Task: estimate the DFT (PBEsol) result for a Bi(Sb) center (8-fold site) in Zr₅Sb₄ (space group P6₃/mcm, No. 193) (1-in-16 replacement).
Answer: electronic DOS in a window of about ±0.4 eV centered on the Fermi energy 0.602 states/eV per atom

Task: estimate the HSE06 hybrid DFT result for Te substituting for I (site 1 of 2) in RbKPb2I6 (space group R3) (1 in 18).
Answer: calculated maximum gap around the Fermi energy 1.491 eV, calculated HOMO-LUMO gap 0.890 eV, total spin moment ms of the cell 1 μB and highest spin magnetic moment among all atomic sites 0.681 μB

Q: What does HSE06 hybrid DFT give for a V(Al) (q = 0) center (site 1 of 5) in AlN (space group R3m, No. 160) (70-atom supercell)?
A: The average outward displacement of the defect's nearest neighbors is 0.192 Å and the maximum host-atom displacement is 0.202 Å.

Q: What does DFT (PBEsol) give for Hf2O (space group Pnnm)?
A: The bulk modulus B is 183 GPa.